Compound  Case  Theory  Remark  Transition level above valence band of monoclinic HfO2 (-1/-2) [eV]
vacant O site near the interface of (001)-oriented monoclinic HfO₂ on amorphous SiO₂  site in the amorphous SiO₂ film, 0.6 Å off interface 2, bonds to 1 hafnium and 1 silicon  HISS  one site in one model; one charge is only metastable; the same calculation in HSE06 missed its lab check  6.62